| compound | system | method | remark | result |
|---|---|---|---|---|
| 0.9 HCl nm⁻² on initially bare 4H-SiC(11$\bar{2}$0) | 1.07 nm² cell | r2SCAN+rVV10 | from a provisional projection | pre-modification mean ICOHP of the back bonds to Si that survive, at surface C that becomes bonded to 1 added H -8.53 eV; mean ICOHP of the intact C–Si back bonds after modification, for surface C bonded to 1 added H -7.25 eV |
| initially bare Si(100), with buckled dimers (p(2×2)), after adsorbing 5.1 HCl per nm² | 1.18 nm² cell | r2SCAN+rVV10 | a rebuilt layer, which a real surface needn't reach; from a provisional projection | initial-state average ICOHP of the back bonds to Si left unbroken, for surface Si that gains 1 added H neighbors -5.51 eV; ⟨ICOHP⟩ of intact Si–Si backbonds, after modification, surface Si with 1 added H -5.42 eV |